Simulation summary

## bare molybdenum (110) substrate, band of the C-H stretch of CH3 bonded to three Mo (the higher in wavenumber of 2 such; one mode per cell) at the reacting site after the step Pt(MeCp)Me3 → Pt(MeCp)Me2* + Me*, 1.1 nm² cell
r2SCAN+rVV10 results
remark: other bonds also changed, which the equation doesn't show; the product may have lower forms
mean length of the bonds involved in the stretch: 1.101 Å
k_∥ (Cartesian, interatomic, along the bond): 27.7 eV/Å²

## hydroxylated m-HfO₂(-111) (2.3 terminal OH and 2.3 μ-OH per nm²), band of the Hf-O stretch of OH bonded to two Hf (mixed with the bend of OH bonded to two Hf; antisymmetric Hf-O stretch of O bonded to four Hf; the higher in wavenumber of 2 such; one mode per cell) at the reacting site after the step O-HfCl3* + H2O → O-HfCl2(OH)* + HCl (earlier: HfCl4 binds at O-H and loses Cl as HCl), 1.3 nm² cell
rev-vdW-DF2 results
remark: the product may have lower forms
mean length of the bonds involved in the stretch: 2.070 Å

## clean (0001) face of α-phase Al₂O₃, band of the antisymmetric Al-O stretch of O bonded to three Al and Mo (2 modes per cell) at the reacting site after the step MoCl5 → MoCl4* + Cl*, 1.4 nm² cell
PBEsol results
remark: the product may have lower forms
mean length of the bonds involved in the stretch: 1.841 Å

## clean Si(001)-(2×1) surface, band of the symmetric Si-Cl stretch of Cl bonded to Si (mixed with the Si-Si stretch of Si bonded to three Cl and Si; the higher in wavenumber of 2 such; one mode per cell) at the reacting site after the step SiHCl3(g) → SiCl3* + H* (at the two atoms of one dimer (bare Si and bare Si)), 2.4 nm² cell
PBEsol results
remark: the product may have lower forms
mean length of the bonds involved in the stretch: 2.061 Å

## bare ruthenium (0001) substrate, band of the antisymmetric C-H stretch of CH3 bonded to C (4 modes per cell) at the reacting site after the step ZnEt2 → ZnEt* + Et*, 1.0 nm² cell
r2SCAN+rVV10 results
remark: the product may have lower forms
mean length of the bonds involved in the stretch: 1.095 Å
k_∥ (Cartesian, interatomic, along the bond): 29.4 eV/Å²

## (101) surface of α-cristobalite SiO₂ with 4.9 Q³ silanols/nm², band of the O-H stretch of weakly hydrogen-bonded OH bonded to Si (the higher in wavenumber of 2 such; 2 modes per cell) at the reacting site before the step O-SiMe3* + BCl3 → O-BCl2* + SiMe3Cl (earlier: SiMe3(NMe2) binds at O-H and loses NMe2 as HNMe2), 1.6 nm² cell
rev-vdW-DF2 results
mean length of the bonds involved in the stretch: 0.977 Å

## bare rhodium (111) substrate, band of the Rh-F stretch of F bonded to Mo and Rh (mixed with the skeletal bend at Mo bonded to five F and three Rh; 2 modes per cell) at the reacting site after the step MoF6 → MoF5* + F*, 1.0 nm² cell
rev-vdW-DF2 results
remark: the product may have lower forms
mean length of the bonds involved in the stretch: 2.221 Å

## β-Si3N4(0001) with 6.0 NH2 and 6.0 NH per nm², band of the symmetric N-H stretch of weakly hydrogen-bonded NH2 bonded to Hf and Si (one mode per cell) at the reacting site after the step N-Hf(NH2)(NEtMe)2* + NH3 → N-Hf(NH2)2(NEtMe)* + HNEtMe (earlier: Hf(NEtMe)4 binds at N-H and loses NEtMe as HNEtMe, then NH3 replaces the grafted group's NEtMe with NH2, releasing HNEtMe), 1.5 nm² cell
rev-vdW-DF2 results
remark: the product may have lower forms
mean length of the bonds involved in the stretch: 1.027 Å

## amorphous InGaZnO₄ surface model (OH coverage = 6.9 nm⁻²), band of the O-H stretch of hydrogen-bonded OH bonded to Al and In (one mode per cell) at the reacting site before the step O-AlCl2* + H2O → O-AlCl(OH)* + HCl (earlier: AlCl3 monomer binds at O-H and loses Cl as HCl), 1.2 nm² cell
PBEsol results
remark: one small patch, and a learned potential made the glass
mean length of the bonds involved in the stretch: 1.031 Å

## hydroxylated hexagonal La₂O₃(0001) at a coverage of 10.0 OH per nm², band of the Hf-O stretch of OH bonded to Hf and La (one mode per cell) at the reacting site after the step O-HfCl3* + H2O → O-HfCl2(OH)* + HCl (earlier: HfCl4 binds at O-H and loses Cl as HCl), 1.2 nm² cell
r2SCAN+rVV10 results
remark: one of several forms of this termination; the product may have lower forms
mean length of the bonds involved in the stretch: 2.055 Å
k_∥ (Cartesian, interatomic, along the bond): 10.9 eV/Å²

## bare cobalt (0001) substrate, band of the N-H stretch of NH bonded to C and two Co (one mode per cell) at the reacting site after the step aniline → NHPh* + H* (aniline dissociates at a bond to H), 0.8 nm² cell
PBEsol results
remark: the product may have lower forms
mean length of the bonds involved in the stretch: 1.036 Å

## bare Ir(111), band of the Ir-C stretch of CH2 bonded to C and Ir (2 modes per cell) at the reacting site after the step ZnEt* → Zn* + Et* (earlier: ZnEt2 dissociates at its bond to Et), 1.0 nm² cell
PBEsol results
remark: the product may have lower forms
mean length of the bonds involved in the stretch: 2.118 Å